Computed values

Within PBEsol on r²SCAN geometries, an interstitial Ir in organosilicate glass (SiCOH) with a methyl-to-Si ratio of 1 (mean over the most stable site of each cell) (remark: not checked against measurements; the glass is a bond-switching model) is found to have a (0/+) CTL above the VBM of 2.31 eV and a (-/0) CTL above the VBM of 3.21 eV.
The (Ni_i + Al_Si) complex in Si (μ_tot(q = 0) = 1 μB, μ_tot(q = -1) = 0 μB) was studied in DD-r²SCAN, where its (-/0) CTL above the VBM equals 0.63 eV and its (-/0) CTL below the CBM equals 0.52 eV.
The point defect Cr_Si in orthorhombic Si2CN4 (No. 41) was studied in r²SCAN with HSE06 band edges (remark: less sure for a partly filled d or f shell; a charge may not be stable; the carriers may be the host's own; the host's gap may be too narrow; this method missed its lab check), where its (+/2+) CTL above the VBM equals 0.14 eV and its (+/2+) CTL below the CBM equals 5.63 eV.
Within HISS, C on O's site next to interstitial K in α-quartz SiO2 (P3221) (net spin 0 μB at charge +3 and 1 μB at charge +2) (remark: it has rearranged away from the named sites; the same atoms are lower as another defect; the pair isn't bound at some charges; an unsure charge correction; this method missed its lab check) is found to have a (2+/3+) CTL above the VBM of 1.32 eV and a (2+/3+) CTL below the CBM of 7.65 eV.
The (H_i + Vac_O) complex in monoclinic HfO2 (No. 14) (at the O site with 3 Hf neighbors (average distance 2.08 Å), spin moment 1 μB in the 0 charge state and 0 μB in the -1 charge state, with the -1 charge state in a metastable structure) was studied in r2SCAN (remark: one charge is never the lowest (negative U); this method missed its lab check), where its (-/0) CTL above the VBM equals 4.50 eV and its (-/0) CTL below the CBM equals 0.09 eV.
The point defect Co_Hf in 1T-HfS2 was studied in HSE06 (remark: less sure for a partly filled d or f shell; this method missed its lab check), where its (-/0) CTL above the VBM equals 0.38 eV, its (-/0) CTL below the CBM equals 1.48 eV, its (2-/-) CTL above the VBM equals 0.71 eV and its (2-/-) CTL below the CBM equals 1.15 eV.
The point defect Sr_Al in cubic Ga3AlP4 (No. 215) (ordered alloy) was studied in r²SCAN with HSE06 band edges (remark: this method missed its lab check), where its (-/0) CTL above the VBM equals 0.75 eV and its (-/0) CTL below the CBM equals 1.54 eV.
Within HSE06, Sb_S defect in a free-standing 1T-ZrS2 monolayer (remark: such values missed their lab check) is found to have a (+/2+) CTL above the VBM of 0.95 eV, a (+/2+) CTL below the CBM of 1.10 eV, a (+2/+1) charge transition level relative to the vacuum level of -6.16 eV, a (0/+) CTL above the VBM of 1.27 eV, a (0/+) CTL below the CBM of 0.78 eV and a (+1/0) charge transition level relative to the vacuum level of -5.84 eV.